Calculated properties

tetragonal CaCuSF (space group P4/nmm), missing F atom, in the growth that favours it most by r2SCAN with HSE06 band edges → formation energy (EF = Eg/2) 1.93 eV